DFT results

* ferroelectric orthorhombic HfO₂, complex of a Mg-on-Hf substitution and a Si-on-Hf substitution, charge -3, spin 1/2, about C1 symmetry, nucleus: O with 3 Hf at 2.04 to 2.14 Å, 2.82 Å from the atom with the most spin: HSE06 (remark: the electron may be partly the host's own) oxygen-17 hyperfine interaction tensor eigenvalue closest to zero -19.7 MHz, ¹⁷O A-tensor eigenvalue of intermediate magnitude -19.8 MHz, largest-magnitude principal value of the ¹⁷O hyperfine tensor -29.5 MHz, core spin-polarisation contribution to A_iso(¹⁷O) 2.03 MHz
* α-Al₂O₃, complex of a Ga-on-Al substitution and interstitial Cu, charge +3, spin 1, about C1 symmetry, nucleus: O with 4 Al at 1.91 to 2.12 Å and 1 Cu at 1.92 Å, 1.92 Å from the atom with the most spin, the lower in isotropic coupling's size of 2 such: HSE06 oxygen-17 hyperfine interaction tensor eigenvalue closest to zero -3.92 MHz, ¹⁷O A-tensor eigenvalue of intermediate magnitude -4.00 MHz, largest-magnitude principal value of the ¹⁷O hyperfine tensor -48.0 MHz, core spin-polarisation contribution to A_iso(¹⁷O) 11.5 MHz